| formula | system | functional | remark | E<sub>seg</sub>^FS (substitutional site in bulk Cu → as-cleaved surface site, negative = bound) [eV] |
|---|---|---|---|---|
| In solute at the Σ5(310)[001] STGB in fcc Cu | 0.81 nm² per solute atom | DFT (r2SCAN) | not checked against measurements | -1.19 |